Computed values

When Nb2NiGa3 in P63/mmc is calculated with DFT-r2SCAN, the reflectance (450 nm) is 49 %, the reflectance (550 nm) is 54 %, the reflectance (633 nm) is 53 % and the reflectance (650 nm) is 52 %. When Hf2CTe in R3m is calculated with DFT-r2SCAN, the nearest neighbours (Hf–C) is 2.30 Å and the nearest neighbours (Hf–Te) is 2.92 Å. We ran r²SCAN+rVV10 shifted to the HSE06 gap on BaTiS4 in C2/c and found that its refractive index at long wavelengths is 2.41, its electronic permittivity is 5.80, its refractive index at 589 nm is 2.67, its birefringence at long wavelengths is 0.259, its birefringence at 589 nm is 0.361 and its onset of direct absorption at 1 per μm is 2.44 eV. When Ba3Bi2 in I-42d is calculated with r²SCAN+rVV10, the mean electron effective mass is 0.23 electron masses. When Y6RuRh5 in Cmmm is calculated with DFT-r2SCAN, the interband ε2 (3 eV) is 8.8 and the interband ε2 (5 eV) is 9.5. We ran r²SCAN+rVV10 on Ag2SnSe2S in Cmc21 and found that its elastic constant (C11) is 50.1 GPa, its elastic constant (C12) is 42.8 GPa, its elastic constant (C13) is 35.9 GPa, its elastic constant (C22) is 70.5 GPa, its elastic constant (C23) is 42.1 GPa and its elastic constant (C33) is 80.3 GPa. When BiPa3S8 in R-3m is calculated with DFT-HSE06, the sizes of the largest moments within atomic spheres (Pa) is 0.91 μB. When Sr6IrZn in C2/m is calculated with r²SCAN+rVV10, the unscreened plasma energy of free electrons is 2.47 eV, the least unscreened plasma energy over polarisations is 2.36 eV, the lowest plasmon is 4.78 eV, the width of clear window above plasmon is 0.00 eV, the plasmonic quality −ε1/ε2 at 633 nm is 0.78 and the sunlight absorbed by an opaque piece is 40 %. We ran DFT-r2SCAN on V3Ni5Sb5 in C2 and found that its electrons per atom (filled shells, V 3d) is 4.0, its band centre from the valence band top (filled shells, V 3d) is -1.93 eV, its electrons per atom (filled shells, Ni 3d) is 8.9, its band centre from the valence band top (filled shells, Ni 3d) is -2.44 eV, its electrons per atom (filled shells, Sb 5s) is 1.6 and its band centre from the valence band top (filled shells, Sb 5s) is -9.83 eV. We ran DFT-r2SCAN on Mg3Ag2Zn in P4/mmm and found that its shear modulus is 29.6 GPa, its Young's modulus is 77.2 GPa, its Poisson ratio is 0.31, its density is 5.51 g/cm³, its hydrostatic bulk modulus is 66.3 GPa and its universal anisotropy index is 4.0. When Sr2YRhO6 in P21/c is calculated with DFT-r2SCAN, the mean Bader charge (Sr) is 1.62 e, the mean Bader charge (Y) is 2.17 e, the mean Bader charge (Rh) is 1.86 e and the mean Bader charge (O) is -1.21 e. When TlSrYCl6 in P-31c is calculated with r²SCAN+rVV10, the electron density of states mass is 3.4 m_e, the effective density of conduction states at 300 K is 1.6e+20 per cm³, the distance to the next conduction band is 0.03 eV, the hole mass is 0.97 m_e, the hole density of states mass is 0.93 m_e and the effective density of valence states at 300 K is 2.2e+19 per cm³. We ran r²SCAN+rVV10 on KNaSnS3 in Cmcm and found that its mean Bader charge (K) is 0.84 e, its mean Bader charge (Na) is 0.86 e, its mean Bader charge (Sn) is 1.49 e and its mean Bader charge (S) is -1.06 e. When Rh2Ir in Immm is calculated with DFT-r2SCAN, the absorption of a small sphere in water (400 to 700 nm) is 6.3 μm²/μm³ and the absorption of a small sphere in water (700 to 1350 nm) is 1.6 μm²/μm³. We ran DFT-r2SCAN on Mg5Ag in P-62m and found that its states at the Fermi level per eV per atom of its element (Ag 4d) is 0.017. When SO2ClF in Pca21 is calculated with DFT-HSE06, the calculated band gap is 6.7 eV. When Ni3Rh8 in C2/m is calculated with DFT-r2SCAN, the electrons per atom (filled shells, Ni 3d) is 8.7, the band centre from the Fermi level (filled shells, Ni 3d) is -2.21 eV, the electrons per atom (filled shells, Rh 4d) is 8.2 and the band centre from the Fermi level (filled shells, Rh 4d) is -3.09 eV. When LiSrC3O3N3 in C2/c is calculated with DFT-r2SCAN, the field gradient Vzz (Li) is 0.133 ×10²¹ V/m², the field gradient's asymmetry (Li) is 0.97, the quadrupole coupling size (Li) is 0.129 MHz, the highest NQR line (Li) is 0.074 MHz, the field gradient Vzz (Sr) is 5.13 ×10²¹ V/m² and the field gradient's asymmetry (Sr) is 0.84. We ran DFT-r2SCAN on Y2Zn7In in P-4m2 and found that its shear modulus is 38.1 GPa, its Young's modulus is 99.1 GPa, its Poisson ratio is 0.30, its density is 6.73 g/cm³, its hydrostatic bulk modulus is 82.5 GPa and its universal anisotropy index is 0.24. We ran DFT-r2SCAN on ScHfRu2 in P4/mmm and found that its volume is 17 Å³ per atom. When C11H11ClN2O3 in P-1 is calculated with DFT-HSE06, the calculated band gap is 3.8 eV. We ran DFT-r2SCAN on K2CuH2F8 in P21/c and found that its quadrupole coupling size (Cu) is 50.9 MHz, its highest NQR line (Cu) is 25.5 MHz, its field gradient Vzz (H) is 2.63 ×10²¹ V/m², its field gradient's asymmetry (H) is 0.02, its quadrupole coupling size (H) is 0.182 MHz and its highest NQR line (H) is 0.137 MHz. We ran DFT-r2SCAN on Li3NpTi2S6 in P-1 and found that its nearest neighbours (Ti–S) is 2.47 Å, its nearest neighbours (Li–S) is 2.53 Å and its nearest neighbours (Np–S) is 2.70 Å. When CsZnUTe3 in Cmcm is calculated with r²SCAN+rVV10, the mean Bader charge (Cs) is 0.78 e, the mean Bader charge (Zn) is 0.52 e, the mean Bader charge (U) is 1.70 e and the mean Bader charge (Te) is -1.00 e. We ran r²SCAN+U on MgMnTaO6 in P42nm and found that its field gradient Vzz (Mg) is -0.96 ×10²¹ V/m², its field gradient's asymmetry (Mg) is 0.77, its quadrupole coupling size (Mg) is 4.61 MHz, its highest NQR line (Mg) is 1.27 MHz, its field gradient Vzz (Mn) is -1.40 ×10²¹ V/m² and its field gradient's asymmetry (Mn) is 0.77. When YNiRu2C in P4/mmm is calculated with DFT-r2SCAN, the states at the Fermi level per eV per atom of its element (Y 4d) is 0.049, the states at the Fermi level per eV per atom of its element (Ni 3d) is 0.37, the states at the Fermi level per eV per atom of its element (Ru 4d) is 0.48 and the states at the Fermi level per eV per atom of its element (C 2p) is 0.087. When FeH2Br5 in P21/m is calculated with r²SCAN+U+rVV10 shifted to the HSE06 gap, the refractive index at 589 nm (at 14° from a) is 1.89, the refractive index at 589 nm (at 28° from c) is 1.96 and the refractive index at 589 nm (along b) is 2.08. We ran DFT-r2SCAN on Ti6ZnSb2 in P-62m (remark: metallic, and in good metals electrons carry most of the heat) and found that its electronic thermal conductivity by Wiedemann Franz at 300 K is 14 W/(m K), its bulk over shear modulus is 1.90, its longitudinal sound speed is 5.82 km/s, its transverse sound speed is 3.23 km/s, its mean sound speed is 3.60 km/s, its Debye temperature is 409 K and its minimum lattice thermal conductivity is 1.0 W/(m K). We ran DFT-HSE06 on Na3PdRh3S8 in R-3m and found that its calculated band gap is 1.5 eV. We ran DFT-r2SCAN on half-Heusler MnPdSb in F-43m and found that its unscreened plasma energy of free electrons is 5.58 eV, its lowest plasmon is 14.40 eV, its sunlight absorbed by an opaque piece is 48 %, its daylight through a 10 nm film is 47 % and its mean interband ε2 from 800 to 2500 nm is 10. When HfTi3Al3 in P63/m is calculated with DFT-r2SCAN, the nearest neighbours (Ti–Al) is 2.69 Å and the nearest neighbours (Hf–Al) is 2.84 Å. We ran DFT-r2SCAN on YbZnGaAl2 in I4mm and found that its formation energy is -0.4 eV per atom.